DFT results

Within r²SCAN, K3MnCo2F9 (P63/mmc) is found to have a net spin moment of 0.7 Bohr magnetons per atom.